DFT results

Q: What does DFT-PBEsol give for PtSi4 [Ccce]?
A: The calculated bandgap is 0.00 eV.

Task: estimate the vdW-DF-cx result for tetragonal Sr4PBiS [I4mm, No. 107].
Answer: calculated bandgap 0.53 eV

Q: What does rVV10 give for CH4N2O [P21212] (at 2 GPa) (remark: doubtful)?
A: The average volume per atom is 7.4 Å^3/atom.

Q: What does DFT-PBEsol give for tetragonal Sc4BAs2 [I4/mmm, No. 139]?
A: The average volume per atom is 19.0 Å^3/atom.

Task: estimate the BEEF-vdW result for BaCa3S4 [Cmmm].
Answer: heat of formation -2.22 eV atom⁻¹

Task: estimate the DFT-PBEsol result for tetragonal TaNaF6 [P42/mcm, No. 132].
Answer: lowest Γ-point phonon frequency excluding acoustic modes (imaginary reported as negative) 30.69 cm^-1, direction-averaged optical dielectric constant 2.155, static refractive index n(0) averaged over directions 1.468 and birefringence (n_e − n_o) 0.007

Task: estimate the DFT-PBEsol result for Sr2LaWO6 [C2/m] (-1% biaxial strain in the (001) plane).
Answer: density of states N(E) averaged over approximately E_F ± 0.2 eV 0.416 states/eV per atom, strain energy 1.488 meV atom⁻¹ and mean biaxial stress (tension positive) -1.532 GPa

Task: estimate the DFT (LDA) result for B2 FeCo [Pm-3m, No. 221].
Answer: total magnetic moment per atom 2.16 μB/atom
When it is measured, the saturation moment per atom is 2.5 μB (ordered CsCl type, 298 K, atomically ordered, approximate value).

Task: estimate the DFT-PBEsol result for tetragonal ZnBe4Te5 [I-4m2, No. 119].
Answer: average volume per atom 23.2 Å^3/atom

Task: estimate the rev-vdW-DF2 result for trigonal Nb2Sn2PtS10 [P-3m1, No. 164].
Answer: average volume per atom 20.6 Å^3/atom

Q: What does GFN1-xTB (tight binding) give for α-Si3N4 (+5.4% shear strain between [0001] and [11-20])?
A: The CBM effective mass is 0.96 m₀.
Measurements on Si3N4 (amorphous) find an electron mass of 0.5 m_e (film, approximate value).

Task: estimate the PET-OMat-S (machine-learned potential) result for hexagonal GaHf2N [P63/mmc, No. 194].
Answer: single-crystal elastic constant C44 110.2 GPa, Poisson's ratio (Voigt–Reuss–Hill average) 0.246, polycrystalline longitudinal sound velocity 4.889 km s⁻¹, v_t (polycrystal) 2.836 km s⁻¹ and elastic Debye temperature θ_D 375.1 K

Task: estimate the EAM (force field) result for orthorhombic Pt7Ni2 [Fmmm, No. 69].
Answer: bulk modulus K 262 GPa

Task: estimate the PBEsol+D3 result for tetragonal K2GeCl6 [I4/m, No. 87] (remark: doubtful).
Answer: bulk modulus K 22 GPa

Task: estimate the DFT-HSE06 result for orthorhombic C26H18N4Ni [Cmc21, No. 36].
Answer: calculated smallest valence-to-conduction band gap at the same k-point 2.247 eV

Q: What does DFT-PBEsol give for tetragonal Ga4Ti2Er [I4/mmm, No. 139] (+1% biaxial strain in the (001) plane) (remark: doubtful)?
A: The density of states N(E) averaged over approximately E_F ± 0.2 eV is 1.643 states/eV per atom, the spin polarisation in the vicinity of the Fermi level is -50.02 % and the strain energy is 3.570 meV atom⁻¹.